We ran r2SCAN+rVV10 on the etch step *NH + HF(g) → F (on 1 Ti) + *NH-H (HF splitting its H-F bond) on TiN(111), with a full layer of NH in the places of the next N (0.93 nm² cell) and found that its N-H separation at the saddle point (bond formed in the reaction) is 1.02 Å, its interatomic F-H distance in the activated complex (bond cleaved by the reaction) is 2.80 Å and its lower bound on the magnitude of the transition-state imaginary frequency is 139 cm^-1.